First-principles data

Task: estimate the revPBE+D3(BJ) result for a sheet of BN.
Answer: average electron effective mass 0.89 mₑ